DFT results

At the rev-vdW-DF2 level, the reaction Mo((CH3)3CN)(N(CH3)2)* → Mo((CH3)3CN)* + N(CH3)2* on Si-terminated tetragonal MoSi2(112) (remark: this method puts whole depositions too far uphill) shows an energy of reaction with all species adsorbed separately of 0.14 eV.
According to optB88-vdW//rev-vdW-DF2, Al(CH3)2* → Al(CH3)* + CH3* on Mo(110) (remark: this method puts whole depositions too far uphill) has an energy of reaction with all species adsorbed separately of -0.63 eV.
At the RPBE//rev-vdW-DF2 level, the decomposition of surface-bound Co(CO)(NO) to surface-bound Co(CO) and NO on silicon-terminated CoSi2(111) (remark: this method puts whole depositions too far uphill) shows an energy of reaction with all species adsorbed separately of -0.22 eV.
According to r2SCAN+rVV10, the reaction O-H* + Ge2H6 → O-GeH2(GeH3)* + H2 on amorphous Si2N2O with 1.7 NH2, 3.4 OH and 3.4 NH per nm² (1.18 nm² cell) (remark: not checked against measurements; its edge-sharing tetrahedra may be unusually reactive; one patch of a glass that a learned potential made; the slab has a lower form) has a reaction energy from the separated reactants to the adsorbed products of -0.30 eV, a net reaction energy with reactants and products at infinite separation of -0.25 eV, an E(separated products) − E(separated reactants), with the surface annealed of -0.36 eV and a reaction energy for desorption of the gaseous product of 0.05 eV.
At the HSE06-D3(BJ)//r2SCAN+rVV10 level, the ligand transfer F* + AlCl(CH3)2 → CH3* + AlFCl(CH3), which hands CH3 to a top Ga atom (originally bonded to 3 F and 2 O; already with 1 CH3 in place of as many F) on (010) surface of fluorinated β-Ga2O3, 11.6 F atoms/nm² (1.37 nm² cell) (remark: not checked against measurements; the ligand ends on another atom; the surface is metastable, as it has a lower form) shows a reaction energy ΔE = E(separated products) − E(separated reactants) of -1.28 eV.
According to optB88-vdW//rev-vdW-DF2, the decomposition SiHCl3* → SiHCl2* + Cl* over Si-terminated PtSi(011), indexed with b < a < c (remark: not checked against measurements) has an energy of reaction with all species adsorbed separately of -1.32 eV.
According to r2SCAN+rVV10//rev-vdW-DF2, the reaction acac* → CH3CCHC(CH3)O* + O* on Al/Co-terminated CoAl(110) (acac: acetylacetonate) (remark: not checked against measurements; the slab's lower magnetic state isn't used) has an energy of reaction with all species adsorbed separately of -0.36 eV.
At the PBE0-D3(BJ) on r2SCAN+rVV10 geometries level, the reaction Si-CH3 + H2 → Si-H + CH4 of one molecule with one Si-CH3 bond in hydrogenated amorphous silicon carbide (SiC:H) with 42% H (modelled as Si40C44H60) (lowest found in a search over such bonds) (remark: the same calculation in r2SCAN+rVV10 missed its lab check on reaction energies; the glass is a bond-switching model) shows a net reaction energy (zero at infinitely separated molecule and glass, byproduct evolved as free gas, exothermic negative) of -0.47 eV.
According to rev-vdW-DF2//r2SCAN+rVV10, the reaction HfCl4 → HfCl3* + Cl* at a full inhibitor layer of diethyl disulfide (bound by Et2S2 → 2 C2H5S*; 2.7 per nm²), less one molecule per cell, on clean tungsten (110) surface (1.48 nm² cell) (remark: not checked against measurements; the inhibitors move aside, over an unknown barrier) has a reaction energy from the separated reactants to the adsorbed products of -2.18 eV.
According to optB88-vdW//r2SCAN+rVV10, the reaction [C6H15O3Si]* + Hf(NMe2)4 → NMe2* + [C6H15O3Si]Hf(NMe2)3* (Hf(NMe2)4 = tetrakis(dimethylamido)hafnium) at a full inhibitor layer of trimethoxy(propyl)silane (bound by Si(nPr)(OMe)3 → SiC6H15O3* + ½ H2; 1.9 per nm²) on clean ruthenium (0001) surface (1.57 nm² cell) (remark: not checked against measurements) has a reaction energy from the separated reactants to the adsorbed products of -0.04 eV.
At the RPBE//rev-vdW-DF2 level, H2* → 2 H* on CH2CHCH2-precovered Ir(111) (1.9 CH2CHCH2/nm²) (1.03 nm² cell) (remark: not checked against measurements) shows an energy of reaction with all species adsorbed separately of -0.64 eV.
According to RPBE//rev-vdW-DF2, the reaction CH2C(O)CHCCH* → CH2CCHCCH* + O* on Al/Ir-terminated IrAl(110) (remark: not checked against measurements) has an energy of reaction with all species adsorbed separately of 0.44 eV.
According to r2SCAN+rVV10, the reaction Co(CO)3(NO) → Co(CO)3* + NO* on bare Cu(111) (0.88 nm² cell) (remark: not checked against measurements; a structure isn't fully relaxed) has a reaction energy from the separated reactants to the adsorbed products of -1.34 eV.
At the optB88-vdW//r2SCAN+rVV10 level, the reaction O-H* + AlMe2(OiPr) → O-AlMe(OiPr)* + CH4 (AlMe2(OiPr) = isopropoxodimethylaluminium) at a full inhibitor layer of (dimethylamino)trimethylsilane (bound by SiMe3(NMe2) + H* → SiC3H9* + C2H7N; 2.8 per nm²), less one molecule per cell, on amorphous SiO2 with 4.1 OH per 100 Å² of surface (1.45 nm² cell) (remark: not checked against measurements; one patch of a glass that a learned potential made; the slab has a lower form) shows a reaction energy from the separated reactants to the adsorbed products of -2.20 eV.
According to r2SCAN+rVV10//rev-vdW-DF2, Si3H8* → SiH3SiH2* + SiH3* on the Si-terminated ZrSi2(021) surface (c < a < b) (remark: not checked against measurements; a pose with a barely broken bond is lower) has an energy of reaction with all species adsorbed separately of -1.96 eV.
At the rev-vdW-DF2//r2SCAN+rVV10 level, the reaction Ge2H6 → GeH2(GeH3)* + H* (opening one of the surface's Si-Si bonds) on silicon (100) surface, 2×1 dimer reconstruction, with one hydrogen atom on each dimer atom (1.18 nm² cell) (remark: not checked against measurements) shows a reaction energy from the separated reactants to the adsorbed products of -0.50 eV.